{"compound": "Zr5Al2C3", "space_group": "C2/m, #12", "system": "W dopant on a Zr site (site 3 of 3), 1 in every 15 substituted", "method": "RPBE", "remark": "doubtful: it includes the strain energy of another functional's geometry", "substitution energy E_sub [eV]": 1.02}